{"formula": "bulk GaSb (F-43m) in which 1.56% of the gallium sites are occupied by tin (impurity density 2.7×10²⁰ cm⁻³)", "case": "regular array of uncharged dopant atoms, r2SCAN+rVV10-optimized cell of the undoped host, spin-orbit effects omitted", "xc": "TASK on r2SCAN geometries", "remark": "not checked against measurements", "shift of the valence band maximum on doping, referenced to the host atomic cores [eV]": -0.023, "fraction of spectral weight preserved at the valence band edge [%]": 100, "percentage contribution of tin to the valence band maximum (VBM) [%]": 0.3, "host-core-aligned shift of the conduction band minimum (CBM) with doping [eV]": -0.066, "spectral weight retained by the conduction band edge [%]": 83, "Sn character of the CBM [%]": 4.2}
{"formula": "ordered Hf0.5Zr0.5O2", "sg": "Cmmm, no. 65", "case": "Re_Zr", "xc": "HSE06", "emission bandwidth at 300 K for electron capture by a center of charge +1 [eV]": 0.75}
{"formula": "hydroxylated α-cristobalite SiO2(101) (single silanols, 4.9 OH/nm²)", "case": "band of the Si-O stretch of OH bonded to Hf and Si (one mode per cell) at the reacting site after the step O-H* + Hf(OMe)4 → O-Hf(OMe)3* + MeOH, slab model with a cell area of 1.6 nm²", "xc": "rev-vdW-DF2", "remark": "the product may have lower forms", "average bond length for the stretching mode [Å]": 1.678}
{"formula": "Ba(C2H3O2)(H2O)8+ = Ba(C2H3O2)(OH)(H2O)5 + 2 H2O + H+ (aqueous)", "case": "ligand, in any protonation state: acetate", "xc": "r2SCAN-D4/SMD//B3LYP-D4 with 12 explicit outer waters", "remark": "the same calculation in ωB97M-V/SMD missed its lab check; the method's mean absolute error on like measurements is 2.6 log units", "acidity constant pK_a at 25 °C": 12.1}
{"formula": "single C atom inserted into amorphous Ta4N", "case": "one cell, most favorable site, Ta–2.12/2.14/2.31/2.32/2.32/2.52 Å", "xc": "r2SCAN", "remark": "a learned potential made the glass", "wavenumber of the lowest of three localised carbon modes in a rigid host [cm-1]": 339, "median of the three carbon vibration frequencies in the frozen-host approximation [cm-1]": 506, "highest of the three C vibrational frequencies with host atoms fixed [cm-1]": 703}
{"formula": "loss of one H atom from adsorbed CH3CH2I to the Mo(110) surface, leaving CH3CHI* and H*, at a CH2CHCH2 precoverage of 2.7 per nm²", "case": "periodic surface cell of 1.12 square nanometres", "xc": "optB88-vdW//rev-vdW-DF2", "remark": "the same calculation in rev-vdW-DF2 missed its lab check on clean surfaces' barriers; the barrier may be too high, as the path starts above the reactants' lowest state; any barrier to entering the layer is left out; a reactant or product has no intact minimum; further bonds break past the saddle", "transition-state energy referenced to the vapor-phase reactant [eV]": -0.22}
{"formula": "gaseous GeMe2(OMe)2", "case": "name: dimethoxydimethylgermane", "xc": "binary-encounter-Bethe (BEB) theory on G0W0 levels//ωB97X-D3(BJ)", "remark": "not checked against measurements", "rate coefficient for ionization by electron impact (Maxwell–Boltzmann distribution, k_BT_e = 2 eV) [m³/s]": 3.3e-16, "rate coefficient for ionization by electron impact (Maxwell–Boltzmann distribution, k_BT_e = 3 eV) [m³/s]": 3.1e-15, "rate coefficient for ionization by electron impact (Maxwell–Boltzmann distribution, k_BT_e = 5 eV) [m³/s]": 2.2e-14, "rate coefficient for ionization by electron impact (Maxwell–Boltzmann distribution, k_BT_e = 10 eV) [m³/s]": 1.2e-13}
{"formula": "4H-SiC", "sg": "P63mc, no. 186", "case": "Ti_Si-O_i complex, most stable configuration of each charge state", "xc": "DD-r2SCAN", "remark": "not checked against measurements", "trace of the relaxation volume tensor for q = -2, E_F at the VBM [Å³]": 15.0, "relaxation volume at charge -2, Fermi level at the bottom of the conduction band [Å³]": 14.0, "formation energy shift per percent of tensile biaxial (001) strain, q = -2, at E_F = E_V [meV/%]": -345, "strain sensitivity of the defect formation energy under [100] uniaxial tensile stress, signed minimum over orientations (q = -2, Fermi level at VBM) [meV/%]": -142, "max. dE_f/dε over orientations (uniaxial stress ∥ [100], tensile ε > 0, q = -2, E_F = E_VBM) [meV/%]": -129}